Simulation summary

Within transition-state theory on RPBE//r2SCAN+rVV10, the etch step Cl2(g) → Cl (on a further Si) + Cl (on a further Si), with the surface's Si-Si and Si-Si and Si-H parted (the first reaction of Cl2 near the Si-Si back bond of (*Si)2SiCl2; once the site has reacted with 1 HCl) on Si(111) with a full layer of H, one on each top Si atom (surface area of 1.15 nm² per cell) (remark: r2SCAN+rVV10 missed its lab check on barriers; another bond may react more easily) is found to have a log10 of the rate per vacant site in s⁻¹ for barrier crossing from the gas phase, 1 Torr and 25 °C of -12.7, a log10 of the rate per vacant site in s⁻¹ for barrier crossing from the gas phase, 1 Torr and 250 °C of -5.9 and a log10 of the rate per vacant site in s⁻¹ for barrier crossing from the gas phase, 1 Torr and 600 °C of -2.0.
Within r2SCAN+rVV10, one Cu atom on free-standing monolayer 1H-WSe2 with O in place of one Se of the upper face (where it lands from below) is found to have an electrons lost by Cu according to Bader charge analysis of 0.23 e, an atomic moment of copper by Hirshfeld analysis of 0.41 μB, a spin moment of the whole cell (N↑ − N↓) of 1 μB, a shortest Cu-Se distance of 2.36 Å and a shortest Cu-W distance of 2.97 Å.